We ran r²SCAN on a-Zr0.7Ta0.3O2.15 in contact with SiGe3 (remark: a learned potential made the glass; this method failed its lab check) and found that its density ρ of the insulating film is 5.855 g/cm3 and its relative permittivity of the insulating film at optical frequencies is 4.236. When a-In0.6La0.4O1.5 in contact with gallium nitride is calculated with r²SCAN (remark: a learned potential made the glass), the density ρ of the insulating film is 6.396 g/cm3 and the relative permittivity of the insulating film at optical frequencies is 4.188. When a-P0.9Be0.1O2.35 in contact with 3C-SiC is calculated with r²SCAN (remark: a learned potential made the glass; this method failed its lab check), the density ρ of the insulating film is 1.866 g/cm3 and the relative permittivity of the insulating film at optical frequencies is 1.960. When a-Lu0.7Y0.3O1.29N0.14 in contact with gallium nitride is calculated with r²SCAN (remark: a learned potential made the glass), the density ρ of the insulating film is 7.795 g/cm3 and the relative permittivity of the insulating film at optical frequencies is 3.911. We ran r²SCAN on amorphous Ta0.9Hf0.1O2.45 on monolayer MoS2 (remark: a learned potential made the glass; this method failed its lab check) and found that its density ρ of the insulating film is 7.038 g/cm3 and its relative permittivity of the insulating film at optical frequencies is 3.941. When a-MgO0.61N0.26 in contact with Si3Ge is calculated with r²SCAN (remark: a learned potential made the glass; this method failed its lab check), the density ρ of the insulating film is 2.766 g/cm3 and the relative permittivity of the insulating film at optical frequencies is 3.708. When a-Al0.5Y0.5O0.91N0.39 in contact with gallium nitride is calculated with r²SCAN (remark: a learned potential made the glass), the density ρ of the insulating film is 4.109 g/cm3 and the relative permittivity of the insulating film at optical frequencies is 3.875. We ran r²SCAN on a-Al0.6Ti0.4O1.7 in contact with InGaAs2 (remark: a learned potential made the glass; this method failed its lab check) and found that its density ρ of the insulating film is 3.096 g/cm3 and its relative permittivity of the insulating film at optical frequencies is 3.406. We ran r²SCAN on a-Al0.5Hf0.5O1.27N0.32 in contact with gallium nitride (remark: a learned potential made the glass) and found that its density ρ of the insulating film is 6.585 g/cm3 and its relative permittivity of the insulating film at optical frequencies is 3.885. When a-SiO0.8N0.8 in contact with Si3Ge is calculated with r²SCAN (remark: a learned potential made the glass; this method failed its lab check), the density ρ of the insulating film is 2.489 g/cm3 and the relative permittivity of the insulating film at optical frequencies is 2.884. When amorphous Hf0.6Y0.4O1.54N0.17 on SiGe is calculated with r²SCAN (remark: a learned potential made the glass; this method failed its lab check), the density ρ of the insulating film is 7.365 g/cm3 and the relative permittivity of the insulating film at optical frequencies is 4.156. When a-Ta0.7Ho0.3O2.2 in contact with germanium is calculated with r²SCAN (remark: a learned potential made the glass; this method failed its lab check), the density ρ of the insulating film is 7.581 g/cm3 and the relative permittivity of the insulating film at optical frequencies is 3.875. When amorphous Ta0.7Lu0.3O2.2 on GaN is calculated with r²SCAN (remark: a learned potential made the glass), the density ρ of the insulating film is 7.775 g/cm3 and the relative permittivity of the insulating film at optical frequencies is 3.894. When a-Be0.8Sr0.2O in contact with 4H-SiC is calculated with r²SCAN (remark: a learned potential made the glass), the density ρ of the insulating film is 3.185 g/cm3 and the relative permittivity of the insulating film at optical frequencies is 2.807. We ran r²SCAN on a-Hf0.9B0.1O1.95 in contact with gallium nitride (remark: a learned potential made the glass) and found that its density ρ of the insulating film is 8.177 g/cm3 and its relative permittivity of the insulating film at optical frequencies is 3.828. When amorphous Hf0.8Al0.2O1.9 on monolayer WSe2 is calculated with r²SCAN (remark: a learned potential made the glass; this method failed its lab check), the density ρ of the insulating film is 7.823 g/cm3 and the relative permittivity of the insulating film at optical frequencies is 3.777.